Ni2Rh3 (space group #139), substitutional silver on the rhodium site (Ag_Rh) (next to 4 Ni and 8 Rh), on 1 of 15 sublattice sites by PBEsol => N(E) within ~0.4 eV of E_F 1.696 states/eV per atom
Bi6MoO12 (space group #148) by PBEsol => calculated largest gap near E_F 1.611 eV, calculated ε(lowest unoccupied) − ε(highest occupied) 1.611 eV
ordered Cs0.25Rb0.75Se3 (space group #1) by HSE06 => density 3.857 g cm⁻³, mean NN distance 2.647 Å, a 4.913 Å, b lattice parameter 10.22 Å, unit-cell parameter c 11.60 Å, average bond length from Cs to its 11 closest atoms 3.880 Å
Mo2Pd3, (001) film, about 10 Å thick ({100} on the underlying cubic axes), with Pt for the outermost Pd by r²SCAN => electron work function 4.60 eV